{"formula": "GdYAl₆", "sg": "#187", "xc": "r2SCAN", "net moment [μB per atom]": 0.00}
{"formula": "BaCa₄Co₂N₄", "sg": "#130", "xc": "r2SCAN", "net moment [μB per atom]": 0.00}
{"formula": "Ba₂MnInTe₅", "sg": "#36", "xc": "r²SCAN+rVV10", "net moment [μB per atom]": 0.44}
{"formula": "Co₂TiIn", "sg": "#123", "xc": "r2SCAN", "net moment [μB per atom]": 0.00}
{"formula": "RbAmO2", "sg": "P63/mmc", "xc": "r2SCAN", "net moment [μB per atom]": 1.50}
{"formula": "TlSrNpBr₆", "sg": "#163", "xc": "r²SCAN+U", "net moment [μB per atom]": 0.44}
{"formula": "RbLiCo₂Br₈", "sg": "#2", "xc": "r²SCAN+U+rVV10", "net moment [μB per atom]": 0.00}
{"formula": "SrMn3P2", "sg": "C2/m", "xc": "r2SCAN", "net moment [μB per atom]": 0.00}
{"formula": "Co2MnSe4", "sg": "Fd-3m", "xc": "r2SCAN", "net moment [μB per atom]": 0.00}
{"formula": "Y₂TiAu₃Al₄", "sg": "#115", "xc": "r2SCAN", "net moment [μB per atom]": 0.00}
{"formula": "MnPt₂Al₈", "sg": "#71", "xc": "r2SCAN", "net moment [μB per atom]": 0.00}
{"formula": "Mg4MnPd15", "sg": "P4/mmm", "xc": "r2SCAN", "net moment [μB per atom]": 0.00}